Computed values

We ran r2SCAN+U+rVV10 on Rb2NaVI6 (space group C2/m) and found that its nearest-neighbour bond length d(V–I) is 2.78 Å, its nearest-neighbour bond length d(Na–I) is 3.07 Å and its nearest-neighbour bond length d(Rb–I) is 3.67 Å.
When SrPd9Al2 (space group I41/amd, no. 141) is calculated with DFT-r2SCAN, the formation energy from the elements is -0.62 eV per atom.
When Rb2Sn2SeS2 (space group C2/m, no. 12) is calculated with r2SCAN+rVV10, the electron effective mass mn* (density of states) is 1.7 m_e, the effective density of states for electrons at room temperature is 5.5e+19 cm^-3, the energy distance from the lowest conduction band to the next is 1.42 eV, the hole mass is 0.63 m_e, the hole DOS effective mass is 1.1 m_e and the effective DOS Nv (T = 300 K) is 2.7e+19 cm^-3.
We ran DFT-r2SCAN on Ag12ZnAl6 (space group R-3) and found that its bare intraband plasma frequency ħω_p is 5.73 eV, its minimum Drude plasma frequency over polarization directions is 5.45 eV, its position of the lowest plasmon resonance is 9.30 eV, its negative of the ratio of the real to the imaginary part of the permittivity at 633 nm is 0.97, its solar energy absorption of an opaque layer is 23 % and its luminous transmittance of a 10 nm thick film is 23 %.
When Li2Cu2IrO6 (space group C2/m, no. 12) is calculated with DFT-r2SCAN, the net spin moment is 0.00 Bohr magnetons per atom.
We ran DFT-r2SCAN on Pt6Cu2B (space group Fm-3m, no. 225) and found that its lightness (L*) is 84, its CIELAB red-green coordinate a* is 2, its CIELAB b* is 6 and its colour coordinate C* (CIELAB) is 7.
We ran DFT-r2SCAN on ordered Ta0.5Nb0.5Mo (space group Fm-3m, no. 225) and found that its ε2^inter(3 eV) is 22 and its ε2^inter(5 eV) is 18.
We ran DFT-r2SCAN on NaPO3 (space group P-1, no. 2) and found that its E above hull is 0.0 meV per atom, its cohesive energy (E_coh) is 5.00 eV per atom and its volumetric mass density is 2.69 g/cm^3. Measurements on NaPO3 (amorphous) find a density of 2.51 g/cm³ (melt-quenched glass).
When Cs2LaCeSe4 (space group P-3m1, no. 164) is calculated with r2SCAN+rVV10, the Cs-site Vzz is -12.4 ×10²¹ V/m², the ηQ(Cs) is 0.00, the Cs NQCC (absolute value) is 1.02 MHz, the maximum cesium nuclear quadrupole resonance (NQR) frequency is 0.220 MHz, the La-site Vzz is 4.10 ×10²¹ V/m² and the ηQ(La) is 0.00.
When La3InAl2 (space group P-3m1, no. 164) is calculated with DFT-r2SCAN, the ε2^inter(3 eV) is 9.5 and the ε2^inter(5 eV) is 5.3.
When Rb2Ho2HfS6 (space group C2/m, no. 12) is calculated with r2SCAN+rVV10, the VB1–VB2 splitting is 0.00 eV.
We ran r2SCAN+rVV10 on C14H12ClCuN2O4 (space group C2/c, no. 15) and found that its nearest-neighbour bond length d(H–C) is 1.08 Å, its nearest-neighbour bond length d(C–O) is 1.21 Å, its nearest-neighbour bond length d(N–C) is 1.35 Å, its minimum C–C interatomic distance is 1.38 Å, its nearest-neighbour bond length d(N–Cu) is 1.92 Å and its nearest-neighbour bond length d(Cu–Cl) is 2.31 Å.
When C12H15N5O5 (space group P-1, no. 2) is calculated with r2SCAN+rVV10, the effective mass of electrons is 8.00 m_e.
We ran DFT-r2SCAN on Tb2CoGe2 (space group C2/m) and found that its 44 component of the elastic stiffness tensor in Voigt notation is 67.6 GPa, its 55 component of the elastic stiffness tensor in Voigt notation is 50.9 GPa, its 66 component of the elastic stiffness tensor in Voigt notation is 59.5 GPa, its 15 component of the elastic stiffness tensor in Voigt notation is -10.9 GPa, its 25 component of the elastic stiffness tensor in Voigt notation is 9.9 GPa and its 35 component of the elastic stiffness tensor in Voigt notation is 5.6 GPa.
When KHfS3 (space group C2/c, no. 15) is calculated with DFT-HSE06, the calculated band gap is 2.63 eV.
We ran r2SCAN+U shifted to the HSE06 gap on Ca2FeAl2Si4BO16 (space group P-1, no. 2) and found that its static refractive index n(0) is 1.71, its high-frequency dielectric constant is 2.93, its index of refraction n for 589 nm light is 1.74, its Δn(λ → ∞) is 0.029, its birefringence at 589 nm is 0.039 and its energy at which direct absorption first reaches 1 per micrometre is 2.57 eV.